Simulation summary

At the DFT-r2SCAN level, Pd7InBi13(21-31) surface (R3) shows a r²SCAN adsorption energy of COOH of -0.44 eV, a r²SCAN adsorption energy of HCOO of -1.33 eV and an adsorption energy of COOH relative to that of HCOO at the r²SCAN level of 0.89 eV.